single Zn atom on free-standing graphene with a four-atom hole made by removing one C and the three atoms bonded to it, whose 6 rim atoms each carry one H; rev-vdW-DF2 on r²SCAN+rVV10 geometries (remark: not checked against measurements); barrier to pass through the sheet from where it lands 1.56 eV
one molybdenum atom on a suspended hexagonal BN single layer with one nitrogen monovacancy; r²SCAN+rVV10 (remark: not checked against measurements; assumes that the spin changes freely); barrier to pass through the sheet from where it lands (from above) 3.17 eV; barrier to pass through the sheet from where it lands (from below) 3.17 eV
one Au atom on free-standing pristine monolayer h-BN, at 4% biaxial tension; RPBE on r²SCAN+rVV10 geometries (remark: not checked against measurements); barrier to pass through the sheet from where it lands 7.38 eV
one Fe atom on free-standing monolayer 1T-TiS2 with two S vacancies, one in each face and as close as they can be; r²SCAN+rVV10 (remark: not checked against measurements; the empty opening is metastable; a trap on the path costs more to leave); barrier to pass through the sheet from where it lands 1.16 eV